| Crystal | Space group | Functional | Elastic constant C44 [GPa] | Highest zone-centre vibration of the computed cell [cm⁻¹] | Energy of mixing from BaGa2 and BaGe2 in the P6/mmm structure [meV/atom] | Poisson's ratio (Hill average) | Longitudinal speed of sound in a polycrystal [km/s] | Transverse speed of sound in a polycrystal [km/s] |
|---|---|---|---|---|---|---|---|---|
| Ba2Ga3Ge | P6/mmm, #191 | MACE-MPA-0 (machine-learned potential) | 24.28 | 193.4 | -45.33 | 0.202 | 3.583 | 2.190 |